First-principles data

Within HSE06, the complex formed by C on the Si site and C on the Si site (CSi–CSi) in 3C-SiC (F-43m) (3C polytype, charge +1, spin 1/2, about Cs symmetry, nucleus: C with 1 C at 1.57 Å and 2 Si at 1.90 Å, with the most spin) is found to have a ¹³C isotropic hyperfine parameter a_iso of 100 MHz, an axial component b of the carbon-13 hyperfine tensor (A∥ = a + 2b) of 61.8 MHz, a spin-up minus spin-down electron count in the atom's Voronoi cell of 0.678 electrons, an integrated s spin density inside the atomic PAW sphere of 0.026 electrons and a p-orbital spin population in the atom's PAW sphere of 0.347 electrons. A substitutional Cd impurity (CdC) in cubic diamond (C) (charge -1, spin 1/2, about C3v symmetry, nucleus: C with 3 C at 1.49 Å and 1 Cd at 1.94 Å, with the most spin) was studied in DD-PBE0 on HSE06 geometries, where its ¹³C isotropic hyperfine parameter a_iso equals 62.2 MHz, its axial component b of the carbon-13 hyperfine tensor (A∥ = a + 2b) equals 54.0 MHz and its spin-up minus spin-down electron count in the atom's Voronoi cell equals 0.432 electrons.